DFT results

One impact of a neutral 50 eV Ar atom on Cl-exchanged β-Si<sub>3</sub>N<sub>4</sub>(0001) (6.0 NH<sub>2</sub> and 6.0 NH per nm², 6.0 NH<sub>2</sub>→Cl exchanges per nm²) (incident along the normal, on a line that passes 0.08 Å from H 0.7 Å above the top and 0.49 Å from N 0.1 Å below the top, slab at 0 K, depths below the host's highest atom, negative above it) was studied in r²SCAN molecular dynamics (remark: one trajectory, not a mean), where its slab kinetic energy at 27.2 fs equals 11.28 eV, its slab kinetic energy at 27.7 fs equals 11.97 eV, its slab kinetic energy at 59.5 fs equals 11.48 eV, its slab kinetic energy at 132.9 fs equals 11.41 eV, its slab kinetic energy at 194.6 fs equals 7.93 eV and its slab kinetic energy at 236 fs equals 8.08 eV.